Computed values

crystal; space group; case; method; calculated Eg [eV]
trigonal As1 B3 P2; P3m1, no. 156; (112̄0) surface plane, 8.1 Å film; HSE06 hybrid DFT; 1.3
MgZrAl; P-62m; (10-10) surface, 20.4 Å film; HSE06 hybrid DFT; 0.0